Relaxed structures from a DFT study of an O vacancy near the interface of amorphous ZrO2 on amorphous Al2O3

They can include metastable forms and reference structures, such as a clean host or a free molecule. Learned potentials proposed many of the starting structures, and made any amorphous part.

A reaction's end (Al52H2O157Zr40), relaxed in r2SCAN:
251
Lattice="11 0 0 0 11 0 0 0 23.5601" pbc="T T T"
O 0.688 4.491 0.136
Al 3.271 7.121 0.07
Zr 0.006 6.54 0.165
Zr 4.606 2.24 0.42
Zr 1.09 9.449 0.37
O 9.593 3.076 0.51
O 3.716 5.394 0.543
O 7.058 7.224 0.521
O 2.292 0.134 0.564
Zr 8.107 1.777 0.818
Zr 4.462 9.967 1.029
O 10.07 8.268 1.054
Zr 8.014 8.891 1.067
O 1.643 7.54 1.274
O 4.36 7.759 1.405
O 8.576 10.92 1.413
O 7.428 4.959 1.595
O 0.835 1.925 1.659
O 6.291 9.8 1.757
Zr 5.343 5.777 1.869
O 4.325 1.057 1.987
O 4.987 3.657 2
O 10.207 5.843 2.114
Zr 10.989 3.787 2.156
O 0.749 9.796 2.387
O 6.945 1.603 2.586
O 3.322 9.855 2.704
Zr 2.073 0.581 2.758
O 1.609 4.304 3.064
Zr 10.64 8.038 3.056
O 8.486 8.929 3.119
Zr 2.965 7.915 3.245
Zr 8.282 5.329 3.402
O 3.933 6.13 3.367
O 6.643 6.691 3.373
Zr 7.412 10.771 3.445
Zr 5.173 2.376 3.589
O 9.484 3.582 3.573
O 1.249 7.037 3.912
O 3.291 1.584 4.113
O 9.063 0.717 4.204
O 6.937 3.911 4.22
O 9.39 6.949 4.394
O 0.975 0.736 4.464
O 6.052 9.565 4.462
Zr 2.648 4.99 4.598
O 4.396 3.906 4.697
Zr 7.457 7.939 4.877
Zr 8.352 2.49 5.03
O 10.914 8.955 4.961
O 6.48 1.434 5.149
O 3.43 8.385 5.154
Zr 10.408 10.823 5.527
O 1.804 3.399 5.646
O 7.526 5.971 5.7
O 8.481 9.647 5.657
Zr 2.337 1.41 5.972
Zr 5.822 4.755 5.98
Zr 10.901 7.149 6.071
Zr 4.771 9.454 6.147
O 1.602 5.923 6.168
O 4.151 0.424 6.296
O 10.04 1.957 6.282
O 10.196 5.171 6.294
O 4.166 5.92 6.447
O 7.717 3.456 6.72
O 6.498 8.31 6.664
O 1.305 10.86 6.776
O 4.87 3.272 7.193
Zr 0.745 4.133 7.223
Zr 5.766 1.432 7.435
Zr 8.497 5.249 7.542
O 1.104 8.094 7.458
O 7.795 0.811 7.643
Zr 7.818 9.696 7.584
O 9.936 10.46 7.589
Zr 2.889 6.912 7.672
O 9.383 7.324 7.652
O 1.579 2.328 7.92
O 5.831 10.368 7.925
O 6.433 5.319 7.968
O 3.76 8.757 7.972
Zr 9.564 1.621 8.26
O 10.019 3.744 8.438
Zr 0.76 9.88 8.46
O 1.546 5.474 8.552
O 4.012 1.031 8.897
Zr 5.112 4.247 9.034
O 6.198 2.444 9.219
O 4.102 6.091 9.437
O 0.015 0.751 9.534
O 8.406 9.29 9.5
Zr 4.328 10.07 9.539
O 8.605 5.597 9.577
Zr 2.259 1.793 9.792
O 3.234 3.658 9.766
O 2.207 10.453 9.822
Zr 9.488 7.456 9.918
O 8.942 2.182 10.136
O 0.078 8.727 10.061
O 5.798 8.512 10.173
O 2.308 7.428 10.351
Zr 2.145 5.343 10.497
Zr 9.616 4.067 10.628
O 0.851 3.714 10.653
O 5.859 10.977 10.682
Zr 5.635 1.915 11.106
O 5.614 4.071 11.072
O 10.675 6.07 11.1
Zr 4.485 7.31 11.113
Zr 7.303 9.631 11.199
Zr 10.195 0.866 11.477
O 3.716 1.62 11.464
O 3.697 9.176 11.454
O 8.479 7.861 11.607
Zr 1.579 8.981 11.588
O 1.299 1.439 11.778
O 8.228 0.356 11.95
O 8.261 4.482 12.149
O 3.284 5.875 12.202
O 6.192 6.584 12.221
O 10.193 2.754 12.276
Al 6.537 4.851 12.29
O 10.942 10.111 12.324
Al 0.905 3.184 12.385
Al 2.75 1.224 12.923
O 6.48 2.128 12.942
Al 10.806 6.286 12.875
O 1.17 7.461 13.036
Al 7.581 7.362 13.129
O 0.72 4.796 13.233
O 6.988 9.113 13.179
O 2.117 10.456 13.412
Al 8.121 1.367 13.527
O 2.242 2.9 13.562
O 9.141 6.329 13.692
O 4.261 0.636 13.822
Al 2.814 6.543 13.806
O 9.825 0.78 13.859
O 3.657 8.163 14.034
O 6.643 4.632 14.053
Al 8.429 4.58 14.145
Al 0.302 10.697 14.081
Al 5.629 1.539 14.403
Al 3.615 9.999 14.4
O 8.66 2.85 14.471
O 7.036 0.482 14.725
O 4.416 5.856 14.66
Al 6.862 9.714 14.846
Al 1.554 4.08 14.871
O 6.799 7.309 14.908
H 1.369 8.236 14.933
O 0.859 1.204 15.083
Al 10.228 2.141 15.112
Al 4.949 7.529 15.157
Al 5.425 4.609 15.312
O 2.006 5.818 15.285
O 5.191 9.478 15.434
O 10.746 9.708 15.449
O 10.854 3.847 15.516
O 5.227 2.818 15.564
H 1.765 8.315 15.574
O 8.204 9.184 15.852
O 3.047 10.745 15.931
O 8.447 5.231 15.975
Al 8.211 7.328 16.102
Al 2.192 1.302 16.225
O 2.406 3.158 16.183
O 9.999 7.113 16.39
O 9.63 1.23 16.511
Al 10.258 5.22 16.618
Al 9.318 10.42 16.552
Al 0.102 8.478 16.732
O 4.255 7.37 16.824
Al 2.31 6.279 17.047
O 5.851 4.904 17.06
Al 4.312 10.273 17.176
Al 5.497 2.382 17.328
O 5.261 0.712 17.416
O 7.237 2.849 17.524
Al 7.64 4.661 17.496
O 0.725 5.575 17.558
O 7.329 7.158 17.671
Al 8.496 1.653 17.753
O 7.995 10.98 17.807
O 2.472 1.495 17.934
O 10.312 9.693 17.851
Al 2.537 3.344 17.973
Al 5.573 7.606 17.989
O 9.589 4.388 18.114
O 3.195 5.137 18.095
O 5.514 9.329 18.194
O 2.917 9.998 18.366
O 4.408 3.128 18.586
Al 4.908 4.947 18.647
Al 2.064 8.542 18.799
Al 6.872 10.219 18.889
O 1.136 3.525 19.112
Al 0.129 5.035 19.216
O 7.586 5.101 19.239
O 9.101 2.056 19.327
Al 2.637 0.449 19.438
O 5.287 6.569 19.352
Al 10.668 10.35 19.45
Al 7.975 6.949 19.453
O 0.82 0.615 19.744
O 9.701 6.842 19.671
O 7.637 8.832 19.699
Al 8.787 3.833 19.778
O 0.661 8.96 19.859
O 1.085 6.21 20.192
O 3.008 7.892 20.152
O 6.66 0.412 20.263
Al 0.961 2.292 20.379
O 2.714 1.976 20.452
O 5.312 4.418 20.455
Al 3.939 3.19 20.583
Al 10.976 7.533 20.612
O 9.412 10.778 20.584
Al 8.223 1.268 20.714
O 10.232 4.22 20.737
O 3.716 10.613 20.733
Al 2.663 6.293 21.001
O 7.801 3.036 21.056
Al 5.68 6.069 21.181
O 7.229 6.94 21.175
O 2.946 4.506 21.342
Al 5.235 0.268 21.435
Al 7.206 8.679 21.404
Al 3.916 8.86 21.359
O 5.03 2.208 21.596
O 5.618 9.347 21.692
Al 6.341 3.449 21.848
O 4.288 6.937 21.934
O 0.409 2.39 22.089
O 0.029 8.054 22.316
Al 9.473 10.615 22.336
O 8.403 0.996 22.49
Al 10.309 3.835 22.546
O 6.336 5.058 22.603
O 8.355 9.272 22.601
O 1.921 6.336 22.661
O 9.376 5.486 22.942
O 3.073 8.911 23.029
Al 2.454 4.533 23.113
O 0.013 10.945 23.082
O 5.067 0.339 23.216
O 2.723 2.76 23.433
Al 1.232 1.515 23.484
O 6.55 2.693 23.507
Al 7.711 5.685 23.522

A reaction's end (Al52H2O157Zr40), relaxed in r2SCAN:
251
Lattice="11 0 0 0 11 0 0 0 23.5601" pbc="T T T"
O 0.701 4.489 0.146
Al 3.325 7.115 0.14
Zr 0.025 6.548 0.177
Zr 4.632 2.228 0.434
Zr 1.111 9.461 0.408
O 9.597 3.083 0.506
O 7.106 7.233 0.504
O 2.301 0.148 0.591
O 3.739 5.38 0.604
Zr 8.133 1.757 0.802
O 10.097 8.279 1.046
Zr 8.047 8.904 1.048
Zr 4.489 9.983 1.104
O 1.641 7.557 1.338
O 8.617 10.916 1.404
O 4.392 7.745 1.486
O 7.438 4.963 1.607
O 0.831 1.931 1.658
O 6.33 9.804 1.771
Zr 5.362 5.754 1.92
O 4.349 1.038 2.009
O 5.013 3.631 2.014
O 10.212 5.851 2.115
Zr 10.999 3.789 2.159
O 0.723 9.836 2.395
O 6.968 1.587 2.575
O 3.302 9.849 2.749
Zr 2.069 0.594 2.771
O 1.618 4.311 3.064
Zr 10.651 8.052 3.053
O 8.507 8.922 3.109
Zr 2.981 7.9 3.291
Zr 8.304 5.335 3.41
O 3.948 6.112 3.415
O 6.655 6.693 3.38
Zr 7.443 10.763 3.465
Zr 5.195 2.349 3.601
O 9.499 3.595 3.581
O 1.243 7.054 3.951
O 3.298 1.58 4.12
O 9.097 0.741 4.177
O 6.944 3.91 4.213
O 9.398 6.955 4.394
O 0.978 0.757 4.473
O 6.045 9.548 4.454
Zr 2.662 4.961 4.616
O 4.407 3.876 4.706
Zr 7.465 7.94 4.873
Zr 8.361 2.495 5.02
O 10.901 8.968 4.96
O 6.506 1.412 5.132
O 3.435 8.356 5.204
Zr 10.412 10.837 5.518
O 1.798 3.385 5.649
O 8.453 9.7 5.62
O 7.53 5.97 5.69
Zr 2.348 1.407 5.984
Zr 5.83 4.744 5.978
Zr 10.921 7.147 6.05
O 1.61 5.908 6.166
Zr 4.787 9.453 6.157
O 4.165 0.421 6.298
O 10.039 1.968 6.276
O 10.199 5.177 6.286
O 4.165 5.892 6.454
O 7.715 3.46 6.71
O 6.516 8.31 6.664
O 1.31 10.858 6.772
O 4.87 3.259 7.191
Zr 0.739 4.135 7.223
O 1.109 8.097 7.439
Zr 5.765 1.427 7.453
Zr 8.495 5.262 7.529
O 7.793 0.818 7.646
O 9.37 7.343 7.633
Zr 7.826 9.704 7.573
O 9.931 10.461 7.572
Zr 2.891 6.916 7.662
O 1.571 2.327 7.917
O 5.836 10.362 7.933
O 6.429 5.314 7.959
O 3.767 8.755 7.977
Zr 9.561 1.632 8.25
O 10.007 3.759 8.43
O 1.535 5.484 8.543
Zr 0.751 9.878 8.452
O 4.008 1.032 8.901
Zr 5.102 4.248 9.024
O 6.193 2.447 9.226
O 4.094 6.088 9.43
O 0.005 0.759 9.516
O 8.395 9.307 9.496
Zr 4.312 10.068 9.546
O 8.58 5.615 9.559
Zr 2.238 1.793 9.791
O 3.224 3.656 9.751
O 2.193 10.455 9.816
Zr 9.464 7.466 9.904
O 0.068 8.712 10.034
O 8.928 2.192 10.117
O 5.782 8.519 10.176
O 2.295 7.432 10.323
Zr 2.138 5.344 10.482
O 0.844 3.723 10.632
Zr 9.589 4.09 10.618
O 5.828 10.977 10.694
Zr 5.602 1.918 11.104
O 5.571 4.073 11.071
O 10.639 6.072 11.091
Zr 4.465 7.308 11.103
Zr 7.286 9.639 11.194
Zr 10.158 0.903 11.453
O 3.685 1.618 11.466
O 3.672 9.167 11.463
O 8.454 7.866 11.597
Zr 1.551 8.97 11.58
O 1.266 1.455 11.771
O 8.189 0.376 11.932
O 8.215 4.482 12.128
O 10.168 2.8 12.246
O 3.245 5.904 12.199
O 6.162 6.586 12.215
Al 6.496 4.851 12.289
O 10.916 10.133 12.252
Al 0.883 3.204 12.366
Al 2.717 1.228 12.921
O 6.434 2.127 12.945
Al 10.77 6.289 12.866
O 1.121 7.472 13.033
Al 7.556 7.361 13.114
O 0.696 4.807 13.22
O 6.97 9.113 13.174
O 2.077 10.468 13.397
Al 8.085 1.38 13.508
O 2.209 2.902 13.552
O 9.101 6.32 13.675
O 4.214 0.637 13.843
O 9.819 0.837 13.783
Al 2.73 6.568 13.8
O 6.604 4.625 14.049
Al 0.268 10.721 13.998
Al 8.389 4.583 14.14
O 3.558 8.171 14.087
Al 5.594 1.532 14.409
Al 3.547 9.994 14.418
O 8.63 2.857 14.453
O 4.381 5.848 14.641
O 7.017 0.478 14.715
Al 6.817 9.709 14.837
Al 1.532 4.07 14.859
O 6.752 7.302 14.892
O 0.823 1.181 15.081
Al 10.206 2.155 15.082
Al 4.9 7.517 15.141
O 10.581 9.702 15.246
Al 5.389 4.607 15.315
O 1.98 5.792 15.266
O 5.15 9.478 15.427
O 10.832 3.853 15.512
O 5.208 2.808 15.581
O 8.122 9.175 15.888
O 8.408 5.208 15.97
O 3.013 10.733 15.957
Al 8.129 7.313 16.1
Al 2.156 1.284 16.226
O 2.365 3.123 16.167
O 9.903 7.105 16.341
H 1.526 8.101 16.391
O 9.584 1.231 16.46
Al 10.982 8.494 16.451
Al 9.261 10.432 16.504
Al 10.241 5.239 16.611
O 4.25 7.339 16.801
Al 2.343 6.27 16.999
O 5.836 4.89 17.065
Al 4.312 10.257 17.165
Al 5.494 2.362 17.341
O 5.28 0.684 17.423
O 7.23 2.838 17.538
Al 7.619 4.65 17.495
O 0.699 5.683 17.553
Al 8.501 1.657 17.746
O 7.289 7.131 17.685
O 10.384 9.704 17.705
O 8.019 10.977 17.825
O 2.484 1.484 17.933
Al 2.54 3.322 17.951
O 3.2 5.058 17.994
Al 5.536 7.575 17.991
O 9.597 4.399 18.107
H 2.283 7.339 18.221
O 5.505 9.303 18.193
O 2.936 10 18.403
O 4.417 3.095 18.614
Al 4.878 4.923 18.642
Al 6.864 10.21 18.875
O 1.135 3.537 19.084
Al 2.194 8.612 19.069
Al 0.147 5.071 19.207
O 7.586 5.096 19.237
O 9.142 2.055 19.308
Al 10.67 10.348 19.345
O 5.18 6.56 19.365
Al 7.99 6.938 19.442
Al 2.658 0.478 19.457
O 0.83 0.602 19.726
O 9.717 6.806 19.678
O 7.662 8.832 19.678
Al 8.806 3.834 19.764
O 0.615 8.924 19.767
O 6.675 0.411 20.253
O 1.115 6.197 20.251
Al 0.936 2.303 20.36
O 2.696 1.996 20.463
O 5.315 4.412 20.463
O 2.965 7.982 20.457
O 9.441 10.761 20.528
Al 3.938 3.195 20.607
Al 10.985 7.517 20.617
Al 8.25 1.256 20.688
O 10.249 4.205 20.733
O 3.74 10.632 20.778
O 7.807 3.015 21.023
Al 2.677 6.306 21.101
O 7.221 6.944 21.137
Al 5.685 6.059 21.198
O 2.97 4.517 21.396
Al 7.248 8.679 21.389
Al 5.272 0.291 21.453
Al 3.982 8.911 21.521
O 5.036 2.203 21.607
O 5.683 9.375 21.724
Al 6.363 3.44 21.838
O 4.352 6.927 22.037
O 0.423 2.391 22.089
O 0.073 8.056 22.309
Al 9.527 10.603 22.282
O 8.453 0.982 22.462
Al 10.328 3.838 22.545
O 6.388 5.044 22.591
O 8.414 9.261 22.574
O 1.958 6.345 22.747
O 9.402 5.494 22.941
O 0.056 10.936 23.053
O 5.076 0.329 23.239
Al 2.477 4.526 23.167
O 3.141 8.927 23.151
Al 1.245 1.516 23.483
O 6.572 2.674 23.495
O 2.745 2.753 23.459
Al 7.736 5.68 23.536

A reaction's end (Al52H2O157Zr40), relaxed in r2SCAN:
251
Lattice="11 0 0 0 11 0 0 0 23.5601" pbc="T T T"
O 0.689 4.491 0.136
Al 3.272 7.12 0.069
Zr 0.007 6.54 0.165
Zr 4.606 2.239 0.42
Zr 1.091 9.449 0.369
O 9.594 3.076 0.51
O 3.717 5.394 0.542
O 7.06 7.224 0.52
O 2.292 0.134 0.564
Zr 8.107 1.777 0.817
Zr 4.462 9.966 1.028
O 10.071 8.268 1.054
Zr 8.015 8.891 1.066
O 1.643 7.539 1.274
O 4.361 7.758 1.404
O 8.577 10.92 1.412
O 7.427 4.959 1.595
O 0.836 1.924 1.659
O 6.291 9.8 1.756
Zr 5.343 5.775 1.869
O 4.325 1.056 1.987
O 4.987 3.656 2
O 10.207 5.843 2.113
Zr 10.99 3.786 2.156
O 0.75 9.795 2.388
O 6.945 1.603 2.586
O 3.323 9.854 2.704
Zr 2.074 0.58 2.758
O 1.609 4.303 3.064
Zr 10.641 8.038 3.055
O 8.487 8.929 3.119
Zr 2.965 7.914 3.244
Zr 8.282 5.329 3.401
O 3.933 6.13 3.366
O 6.643 6.69 3.373
Zr 7.413 10.771 3.444
Zr 5.174 2.375 3.589
O 9.484 3.582 3.573
O 1.249 7.037 3.912
O 3.292 1.583 4.113
O 9.064 0.716 4.204
O 6.938 3.911 4.22
O 9.391 6.948 4.394
O 0.975 0.736 4.464
O 6.052 9.565 4.462
Zr 2.649 4.989 4.598
O 4.397 3.905 4.697
Zr 7.458 7.938 4.876
Zr 8.352 2.489 5.029
O 10.914 8.955 4.961
O 6.481 1.434 5.149
O 3.431 8.384 5.154
Zr 10.409 10.823 5.527
O 1.805 3.398 5.646
O 7.527 5.97 5.7
O 8.481 9.647 5.657
Zr 2.337 1.409 5.971
Zr 5.823 4.754 5.98
Zr 10.902 7.149 6.071
Zr 4.772 9.453 6.146
O 1.603 5.922 6.168
O 4.152 0.424 6.296
O 10.041 1.956 6.282
O 10.197 5.17 6.294
O 4.167 5.92 6.446
O 7.718 3.456 6.72
O 6.499 8.309 6.664
O 1.306 10.859 6.775
O 4.872 3.271 7.193
Zr 0.746 4.133 7.223
Zr 5.767 1.431 7.435
Zr 8.498 5.249 7.542
O 1.105 8.093 7.458
O 7.796 0.81 7.643
Zr 7.819 9.694 7.583
O 9.937 10.459 7.588
Zr 2.89 6.911 7.671
O 9.383 7.325 7.652
O 1.58 2.327 7.92
O 5.832 10.367 7.925
O 6.434 5.319 7.968
O 3.76 8.756 7.971
Zr 9.565 1.62 8.26
O 10.02 3.743 8.438
Zr 0.762 9.879 8.46
O 1.547 5.474 8.552
O 4.013 1.03 8.897
Zr 5.114 4.247 9.033
O 6.199 2.443 9.218
O 4.103 6.091 9.437
O 0.015 0.75 9.534
O 8.407 9.29 9.5
Zr 4.329 10.069 9.538
O 8.606 5.597 9.576
Zr 2.26 1.792 9.791
O 3.235 3.658 9.765
O 2.208 10.452 9.821
Zr 9.489 7.456 9.917
O 8.943 2.182 10.136
O 0.08 8.726 10.061
O 5.799 8.511 10.173
O 2.309 7.427 10.352
Zr 2.146 5.342 10.497
Zr 9.617 4.066 10.628
O 0.852 3.713 10.652
O 5.861 10.976 10.682
Zr 5.636 1.914 11.105
O 5.615 4.071 11.072
O 10.677 6.069 11.1
Zr 4.486 7.31 11.113
Zr 7.304 9.63 11.2
Zr 10.196 0.865 11.477
O 3.717 1.62 11.463
O 3.698 9.176 11.454
O 8.48 7.86 11.607
Zr 1.58 8.98 11.588
O 1.3 1.438 11.777
O 8.229 0.355 11.949
O 8.262 4.481 12.149
O 3.286 5.873 12.201
O 6.193 6.584 12.222
O 10.194 2.754 12.276
Al 6.538 4.851 12.29
O 10.943 10.111 12.324
Al 0.906 3.183 12.385
Al 2.751 1.223 12.922
O 6.481 2.128 12.942
Al 10.807 6.285 12.875
O 1.17 7.46 13.035
Al 7.583 7.361 13.129
O 0.722 4.795 13.232
O 6.99 9.113 13.179
O 2.118 10.456 13.412
Al 8.122 1.367 13.527
O 2.243 2.899 13.562
O 9.143 6.328 13.692
O 4.263 0.635 13.82
Al 2.816 6.541 13.806
O 9.826 0.78 13.858
O 3.66 8.162 14.032
O 6.644 4.631 14.053
Al 8.43 4.58 14.145
Al 0.303 10.696 14.082
Al 5.63 1.538 14.402
Al 3.616 9.998 14.4
O 8.661 2.85 14.471
O 7.037 0.482 14.725
O 4.417 5.855 14.659
Al 6.863 9.714 14.846
Al 1.555 4.08 14.87
O 6.801 7.307 14.908
H 1.374 8.242 14.931
O 0.859 1.203 15.084
Al 10.229 2.141 15.112
Al 4.95 7.528 15.156
Al 5.427 4.608 15.312
O 2.006 5.817 15.284
O 5.192 9.476 15.434
O 10.745 9.707 15.449
O 10.854 3.847 15.515
O 5.228 2.818 15.564
H 1.768 8.321 15.573
O 8.204 9.183 15.854
O 3.049 10.747 15.931
O 8.448 5.231 15.975
Al 8.212 7.328 16.103
Al 2.193 1.302 16.225
O 2.407 3.158 16.183
O 9.999 7.113 16.39
O 9.63 1.229 16.511
Al 10.259 5.22 16.618
Al 9.318 10.419 16.553
Al 0.103 8.478 16.732
O 4.257 7.368 16.823
Al 2.311 6.279 17.046
O 5.852 4.903 17.06
Al 4.313 10.273 17.176
Al 5.498 2.381 17.328
O 5.263 0.712 17.418
O 7.237 2.849 17.524
Al 7.641 4.66 17.496
O 0.725 5.574 17.558
O 7.329 7.157 17.671
Al 8.497 1.653 17.753
O 7.995 10.98 17.808
O 2.472 1.495 17.934
O 10.312 9.693 17.851
Al 2.537 3.344 17.973
Al 5.574 7.606 17.989
O 9.589 4.387 18.113
O 3.196 5.137 18.095
O 5.515 9.329 18.194
O 2.917 9.998 18.366
O 4.409 3.128 18.586
Al 4.908 4.946 18.647
Al 2.064 8.543 18.799
Al 6.872 10.219 18.889
O 1.136 3.524 19.112
Al 0.129 5.035 19.216
O 7.587 5.101 19.239
O 9.101 2.056 19.327
Al 2.638 0.449 19.438
O 5.287 6.568 19.352
Al 10.668 10.35 19.45
Al 7.975 6.949 19.453
O 0.821 0.615 19.744
O 9.701 6.842 19.671
O 7.637 8.832 19.699
Al 8.787 3.833 19.778
O 0.662 8.961 19.859
O 1.086 6.21 20.192
O 3.008 7.892 20.151
O 6.66 0.412 20.263
Al 0.962 2.291 20.379
O 2.715 1.975 20.451
O 5.312 4.418 20.455
Al 3.94 3.19 20.583
Al 10.976 7.533 20.612
O 9.413 10.779 20.584
Al 8.223 1.268 20.714
O 10.232 4.221 20.737
O 3.716 10.612 20.732
Al 2.664 6.293 21.001
O 7.801 3.036 21.057
Al 5.68 6.068 21.181
O 7.23 6.939 21.175
O 2.947 4.506 21.342
Al 5.236 0.268 21.435
Al 7.207 8.678 21.404
Al 3.916 8.86 21.359
O 5.03 2.207 21.596
O 5.618 9.347 21.692
Al 6.342 3.449 21.849
O 4.288 6.937 21.934
O 0.41 2.39 22.089
O 0.03 8.054 22.316
Al 9.473 10.615 22.336
O 8.403 0.996 22.49
Al 10.309 3.835 22.545
O 6.336 5.058 22.604
O 8.356 9.272 22.601
O 1.921 6.335 22.661
O 9.376 5.485 22.941
O 3.073 8.911 23.029
Al 2.454 4.532 23.112
O 0.013 10.945 23.081
O 5.068 0.339 23.216
O 2.724 2.76 23.433
Al 1.232 1.514 23.484
O 6.55 2.693 23.507
Al 7.711 5.685 23.522
